First-principles data

ScAlO3 in P63cm / r2SCAN meta-GGA / lattice thermal conductivity along the most conductive direction at 300 K (BTE, r2SCAN): 18.08 W m-1 K-1 / r2SCAN gain in phonon thermal conductivity at 300 K with all elements monoisotopic: 1.13 %
LaMoO4 in P21/c, temperature: 300 / r2SCAN meta-GGA / lattice thermal conductivity along the most conductive direction at 300 K (BTE, r2SCAN): 4.40 W m-1 K-1 / lattice contribution to the thermal conductivity at 300 K (directional average, single isotope per element, r2SCAN + BTE): 3.46 W m-1 K-1 / fractional four-phonon contribution to the inverse lifetime of heat-carrying phonons at 300 K from Boltzmann transport theory at the r2SCAN level: 5.6 % / cutoff MFP giving half of the total lattice thermal conductivity at 300 K by the BTE with the r2SCAN meta-GGA: 58.8 nm / κ_L along a at 300 K (BTE, r2SCAN): 3.90 W m-1 K-1 / phonon thermal conductivity along b at 300 K from r²SCAN Boltzmann transport calculations: 2.70 W m-1 K-1
Ag3TaS4 in P-43m / r2SCAN meta-GGA / lattice thermal conductivity along the most conductive direction at 300 K (BTE, r2SCAN): 2.18 W m-1 K-1 / proportion of κ_lat remaining with grain-boundary scattering in 50 nm grains at 300 K (r²SCAN meta-GGA): 43.1 %
SrSiO3 in P-1 / r2SCAN meta-GGA / lattice thermal conductivity along the most conductive direction at 300 K (BTE, r2SCAN): 3.14 W m-1 K-1
BaHfSi3O9 in P-6c2 / r2SCAN meta-GGA / lattice thermal conductivity along the most conductive direction at 300 K (BTE, r2SCAN): 3.71 W m-1 K-1
FeB2 in Pnma / r2SCAN meta-GGA / lattice thermal conductivity along the most conductive direction at 300 K (BTE, r2SCAN): 57.04 W m-1 K-1 / proportion of κ_lat remaining with grain-boundary scattering in 50 nm grains at 300 K (r²SCAN meta-GGA): 39.5 %
CuHg2GaSe4 in I-4, temperature: 300 / r2SCAN+rVV10 (remark: without scattering by electrons) / lattice thermal conductivity along the most conductive direction at 300 K (BTE, r2SCAN): 0.80 W m-1 K-1 / lattice contribution to the thermal conductivity at 300 K (directional average, single isotope per element, r2SCAN + BTE): 0.77 W m-1 K-1 / κ_L along a at 300 K (BTE, r2SCAN): 0.75 W m-1 K-1 / phonon thermal conductivity along b at 300 K from r²SCAN Boltzmann transport calculations: 0.75 W m-1 K-1 / c-axis lattice thermal conductivity at 300 K from the Boltzmann transport equation with r2SCAN: 0.80 W m-1 K-1
YBiO3 in R3c / r2SCAN meta-GGA / lattice thermal conductivity along the most conductive direction at 300 K (BTE, r2SCAN): 3.45 W m-1 K-1
Th2N2Te in I4/mmm / r2SCAN meta-GGA / lattice thermal conductivity along the most conductive direction at 300 K (BTE, r2SCAN): 14.49 W m-1 K-1
La3BiS6 in R-3 / r2SCAN meta-GGA / lattice thermal conductivity along the most conductive direction at 300 K (BTE, r2SCAN): 2.69 W m-1 K-1
Y2TeO6 in P212121 / r2SCAN meta-GGA / lattice thermal conductivity along the most conductive direction at 300 K (BTE, r2SCAN): 4.64 W m-1 K-1
Bi2WO6 in Aea2, temperature: 300 / r2SCAN meta-GGA / lattice thermal conductivity along the most conductive direction at 300 K (BTE, r2SCAN): 2.39 W m-1 K-1 / lattice contribution to the thermal conductivity at 300 K (directional average, single isotope per element, r2SCAN + BTE): 1.97 W m-1 K-1 / fractional four-phonon contribution to the inverse lifetime of heat-carrying phonons at 300 K from Boltzmann transport theory at the r2SCAN level: 11.4 % / cutoff MFP giving half of the total lattice thermal conductivity at 300 K by the BTE with the r2SCAN meta-GGA: 3.1 nm / κ_L along a at 300 K (BTE, r2SCAN): 2.29 W m-1 K-1 / phonon thermal conductivity along b at 300 K from r²SCAN Boltzmann transport calculations: 1.22 W m-1 K-1